Calculated properties

bare Ru(0001), tricarbonyl(trimethylenemethane)ruthenium adsorbed on a full inhibitor layer of butanoic acid (bound by nPrCOOH → C4H7O2* + ½ H2; 6.3 per nm²), less one molecule per cell,, 1.57 nm² cell, gas at 10 Pa by transition-state theory on rev-vdW-DF2//r2SCAN+rVV10 (remark: not checked against measurements; with estimated vibrations) → lg θeq for molecular adsorption at 250 °C, with no reactions considered -11.7